Computed values

| compound | space group | method | excess enthalpy over a mechanical mixture of Pm-3m BaTiO3 and Pm-3m BaZrO3 [meV/atom] |
|---|---|---|---|
| Ba4Zr3TiO12 | Im-3m | PET-MAD-S 1.6+D3(BJ) (machine-learned potential) | 8.255 |